HSE06 predicts that Ni_Ir in YTiNbIr2 (I-4m2, tetragonal) (1 out of 10) (remark: doubtful: it includes the strain energy of another functional's geometry) has a substitution energy of 1.7 eV.
r²SCAN gives a SrAsH(110) slab (P21/m, monoclinic) (9.5 Å thick film) a surface energy of 0.4 J/m².
HSE06 predicts that a Mg3Ir2PdIn3(10-10) slab (P-62m, hexagonal) (6.6 Å thick film) has a density of states within about 0.2 eV of the Fermi level of 0.364 states/eV per atom.
LDA predicts that the (001) surface of CrNi4 (I4/m) (6.9 Å film) (remark: doubtful: it includes the strain energy of another functional's geometry) has a surface energy of 3.4 J/m².
r²SCAN predicts that a neutral O vacancy (next to 1 Ca and 3 In) in CaIn5O8 (F-43m) (56-atom cell) has a mean outward shift of the defect site's first shell of neighbours of -0.080 Å and a largest shift of a host atom of 0.090 Å.
r2SCAN+SOC predicts that Sc_Zr (site 1 of 2) in Hf3Zr4TaN8 (R-3m, rhombohedral) (1 out of 8) has a density of states within about 0.4 eV of the Fermi level of 0.311 states/eV per atom.
HSE06 gives a K3NbO2S2(110) slab (Fmm2, orthorhombic) (6.9 Å thick film) an ionization potential of 5.8 eV.
HSE06 predicts that a Mg2PtSn(110) slab (P4/mmm, tetragonal) (6.6 Å thick film) (remark: doubtful) has a density of states within about 0.2 eV of the Fermi level of 0.230 states/eV per atom.
r²SCAN gives an InGaAsSb(010) slab (Cm, monoclinic) (6.5 Å thick film) an ionization potential of 5.0 eV.
r²SCAN gives Hf_Ta (15-fold site) in Ta3AlC (Cmcm, orthorhombic) (doped with 5.56% hafnium) a lattice constant a of 3.185 Å, a lattice constant b of 10.99 Å, a lattice constant c of 8.509 Å, a mean distance from the doped site to its 2 nearest neighbours of 2.236 Å and a change in volume per atom of 0.722 %.
r²SCAN predicts that N_i[0] in Pd5CuIn2 (Pbam, orthorhombic) (32-atom host supercell) has a largest shift of a host atom of 0.140 Å.
HSE06 gives BaPt2GeBi (P21/m, monoclinic) a density of states within about 0.2 eV of the Fermi level of 0.288 states/eV per atom.
PBEsol predicts that a Mn4Fe2PtNi3(110) slab (P4mm, tetragonal) (4.0 Å thick film) has a net moment of 2.3 μB per atom.
HSE06 gives Mg2GaAl2 (P2/m, monoclinic) a density of states within about 0.2 eV of the Fermi level of 0.339 states/eV per atom.
HSE06 predicts that Bi substituting for Te (site 6 of 8) in Cd3Hg5Te8 (Cm) (1 in 16) (remark: doubtful: a missing or small moment may come from starting with too little spin, or none) has a net spin moment of the cell of 0.000 μB and a largest spin moment on one atom of 0.000 μB.
rev-vdW-DF2 gives an Au8Ga2Sb(110) slab (C2/m, monoclinic) (7.5 Å thick film) (remark: doubtful) a density of states within about 0.2 eV of the Fermi level of 0.268 states/eV per atom.
HSEsol predicts that neptunium(IV) oxide (Fm-3m, cubic) has a net moment of 1.0 μB per atom.
Stillinger-Weber (force field) gives Hg5S2Se2Te (I-4m2, tetragonal) a bulk modulus of 54 GPa.
r²SCAN predicts that BaSrBi (P4/nmm, tetragonal) has a density of states within about 0.4 eV of the Fermi level of 1.006 states/eV per atom.
PBEsol gives ScAlGe (I4/mmm, tetragonal) a volume of 18 Å³ per atom.
rVV10 gives a neutral V vacancy in VSnS3Te (P3m1) (24-atom cell, from the pure elements) (remark: doubtful: the cell, or its vacuum, may be too small for this result) a defect formation energy of 2.1 eV.
PBEsol+DMFT gives a sheet of VCl3 (P-31m) (2 layers) a largest lasting moment of a d shell in the paramagnet of 2.018 μB and a largest instantaneous moment of a d shell of 2.246 μB.
r²SCAN gives CoCu4Al5 (C2/m, monoclinic) a shortest distance between two atoms of 2.395 Å.
LDA predicts that Fe_Mn in L12 MnPt3 (1 out of 8) has a spin polarisation near the Fermi level of 29.66 %, a net spin moment of the cell of 33.35 μB and a largest spin moment on one atom of 3.644 μB.
PBEsol gives a neutral S-on-Se antisite (site 1 of 3) in Pb8Sn2S5Se5 (P-1) (40-atom cell) a mean outward shift of the defect site's first shell of neighbours of -0.055 Å and a largest shift of a host atom of 0.059 Å.
r2SCAN-L predicts that pentatitanium trisilicide (P63/mcm, hexagonal) has a density of states within about 0.4 eV of the Fermi level of 0.701 states/eV per atom.
r2SCANh gives Sn2Ge3SiN8 (R3m, rhombohedral) a calculated widest gap near the Fermi level of 2.730 eV and a calculated gap between filled and empty levels of 2.730 eV.
HSE06+BSE predicts that an atomically thin sheet of GeSbTe3 (R-3, rhombohedral) (1L nanosheet) has a binding energy of the lowest direct exciton of 0.353 eV and an energy of the lowest bright exciton of 1.428 eV.
PBEsol gives Zr5S2 (C2/c, monoclinic) an elastic Debye temperature of 322.6 K.
GAM gives CoPt3Ni2 (Cmmm, orthorhombic) a net moment of 0.8 μB per atom.
PBEsol gives the (001) surface of Ir6CoGa5 (Immm) (12.7 Å film) a mean distance to the nearest neighbour of 2.537 Å, a distance between the film's outermost nuclei of 11.21 Å and a shortest distance between two atoms of 2.483 Å.
PET-MAD-S 1.6 (machine-learned potential) predicts that FrLuS2 (P63/mmc) has an energy of formation of -2.0 eV per atom.